tetragonal Ag2Cu5(001) (I4/mmm), 11.9-Å-thick slab by LDA => work function 4.8 eV
Cu4Al7NiO16 (C2221), middle pair by PET-OMat-S (machine-learned potential) (remark: doubtful: the cells may differ in a second way, such as a distortion that only some of them made, so their differences needn't come from the stated change) => interaction energy of the pair (negative for attraction) 0.103 eV
Sc4IrAl3 (Pmmm), neutral Al vacancy (next to 6 Al and 8 Sc), 32-atom cell by MS-B86bl => density of states within about 0.4 eV of the Fermi level 0.449 states/eV per atom
tetragonal MgY4In3 (I4/mmm) by PET-MAD-S 1.6 (machine-learned potential) => shear modulus (Hill average) 21.83 GPa, Young's modulus (Hill average) 57.53 GPa, elastic constant C11 99.54 GPa, elastic constant C12 10.87 GPa, elastic constant C13 47.62 GPa, elastic constant C33 61.81 GPa
orthorhombic CoNi2Te2(010) (Ibam), 10.4-Å-thick slab by HISS => density of states within about 0.2 eV of the Fermi level 0.281 states/eV per atom
Y8GaGe3Te4 (R-3m), neutral Ge-on-Te antisite (site 2 of 2), 32-atom cell, from the pure elements by r2SCAN => formation energy 2.7 eV
triclinic Mg4ZnIn5 (P-1) by PET-OMat-S (machine-learned potential) => shear modulus (Hill average) 6.63 GPa, Young's modulus (Hill average) 18.86 GPa, Poisson's ratio (Hill average) 0.421, longitudinal speed of sound in a polycrystal 3.039 km/s, transverse speed of sound in a polycrystal 1.119 km/s, elastic Debye temperature 132.8 K
tetragonal Cs2TeCl4Br2 (I4/mmm) by r2SCAN => volume 35 Å³ per atom
BaSn2Te3 (Pmc21), (110) surface, 4.1 Å film by r2SCAN => electron affinity 3.3 eV
orthorhombic Co2Pt7 (Fmmm) by PBEsol => density of states within about 0.2 eV of the Fermi level 1.031 states/eV per atom, spin polarisation near the Fermi level -34.45 %, shear modulus (Hill average) 108.9 GPa, Young's modulus (Hill average) 288.2 GPa, largest spin moment on one atom 2.060 μB, Poisson's ratio (Hill average) 0.323
monoclinic Hf3Fe4In (C2/m) by PBEsol => density of states within about 0.4 eV of the Fermi level 1.077 states/eV per atom
monoclinic SrCa2LaIr (P2/m), Fe-on-Ir substitution, 1 in every 6 substituted by r2SCAN => density of states within about 0.4 eV of the Fermi level 0.709 states/eV per atom, spin polarisation near the Fermi level -2.63 %, largest spin moment on one atom 2.819 μB
monoclinic Rb2VF2Cl4(110) (C2/m), 16.8-Å-thick slab by HSE06 => largest spin moment on one atom 0.810 μB
tetragonal TaNbNi8Al2 (P-4m2) by HSE06 => calculated band gap 0.0 eV
hexagonal Sc3NiGa3Ge2(10-10) (P-62m), 11.4-Å-thick slab by r2SCAN => surface energy 1.0 J/m²
tetragonal Pu2Pt2In (P4/mbm) by SevenNet-0 (machine-learned potential) (remark: not the ground state) => formation energy -0.1 eV per atom